compound	system	method	remark	result
coincidence interface of Cu(111) with N-terminated TiN(111)	4:3 coincidence cell, rotation angle 30°, TiN strained by -2.4% and -2.4%	DFT-PBEsol	not checked against measurements; an idealized interface	work of cleaving inside the Cu, leaving its interfacial layer attached 3.56 J/m²
S at the Cu/β-Si₃N₄ coincidence phase boundary, (111) plane of Cu against (0001) plane of β-Si₃N₄	area per solute 0.50 nm², supercell with 9:1 surface cells, rotation angle 0°, in-plane strains in Si₃N₄ of -0.3% and -0.3%	RPBE	the same calculation in r2SCAN missed its lab check; an idealized interface, with no sites tried inside the Si3N4; the conductor would break within itself first; the fracture surfaces are metastable	Rice-Wang change in work of separation per solute atom, solute on the Cu fracture surface (negative if embrittling) -1.36 eV
shorted parallel-plate capacitor made of (0001)-oriented WZ AlN and (111)-oriented, silicon-terminated CoSi₂ electrodes	t = 8 cation planes, CoSi₂ (C1, fluorite) strained to film, abrupt, single-domain	PBEsol on r2SCAN+rVV10 geometries	the same calculation in r2SCAN+rVV10 missed its lab check; an electrode reconstructed; includes any change in the interface's bonding	change in electron barrier height on polarisation reversal (pointing away from the electrode minus towards it) -0.44 eV
Si-Si bond cleavage in SiH₂(OH)-SiH₂SiH₃ (a cluster model of silicon) by OH⁻ in aqueous solution	3 additional explicit H₂O, etchant at 1 mol L⁻¹, associative reaction path	LC-ωPBE-D3(BJ)/SMD//B3LYP-D4	this method missed its lab check	ΔG of the reactant complex vs. separated reactants (25 °C) -11.3 kJ/mol; relative Gibbs energy of TS1 (Si-O formation, 25 °C, separated reactants taken as zero) 38.8 kJ/mol; relative Gibbs energy of intermediate 1 (adduct, 25 °C, separated reactants = 0) 18.0 kJ/mol; G_rel of intermediate 2 after bond scission and attachment of a new group to the center (25 °C, reference: separated reactants) 2.3 kJ/mol; free energy of the third activated complex (H transfer) relative to the sum of the individual reactant free energies at 25 °C 7.4 kJ/mol; free energy of the product complex with respect to the isolated reactants at 25 °C -91.1 kJ/mol